Computed values

With DFT (PBEsol), we obtain for Ba1 Pd1 Sn1 Zn2 (space group #44) (under 2 GPa pressure) a density of states within about 0.2 eV of the Fermi level of 0.404 states/eV per atom. With optB86b-vdW, we obtain for Ti2NbAu (space group Fm-3m) a density of states within about 0.2 eV of the Fermi level of 0.662 states/eV per atom and a mean Fermi velocity of 2.861 10⁵ m/s. Calculations on Cu1 Mo1 Ti1 (space group #129) (+1.5% (100) biaxial strain) with r2SCAN meta-GGA yield a density of states within about 0.2 eV of the Fermi level of 0.494 states/eV per atom, a Drude plasma energy (mean over directions) of 4.497 eV, a resistivity times mean free path, ρλ (mean over directions) of 12.01 10⁻¹⁶ Ω m², an energy relative to the unstrained cell of 6.637 meV/atom and a mean in-plane stress, positive in tension of 4.644 GPa. Calculations on HfPd6Zn (space group P4/mmm) with HSE06 hybrid DFT yield a density of states within about 0.2 eV of the Fermi level of 0.471 states/eV per atom. Calculations on Hf4 S1 Se1 (space group #187) with HSE03 yield a density of states within about 0.2 eV of the Fermi level of 0.369 states/eV per atom. Calculations on HfV2N (space group P4/nmm) with r2SCAN meta-GGA yield a density of states within about 0.2 eV of the Fermi level of 0.837 states/eV per atom. Calculations on VIr2Zn (space group P4/mmm) (+1% biaxial strain in the (001) plane) with DFT (PBEsol) yield a density of states within about 0.2 eV of the Fermi level of 0.754 states/eV per atom, a mean Fermi velocity of 4.975 10⁵ m/s, an energy relative to the unstrained cell of 2.117 meV/atom and a mean in-plane stress, positive in tension of 2.584 GPa. With DFT (PBEsol), we obtain for Zr3Co2In3 (space group P-62m) a density of states within about 0.2 eV of the Fermi level of 0.532 states/eV per atom, a shear modulus (Hill average) of 63.41 GPa, a Young's modulus (Hill average) of 163.3 GPa, an elastic constant C11 of 214.7 GPa, an elastic constant C12 of 88.74 GPa and an elastic constant C13 of 93.44 GPa.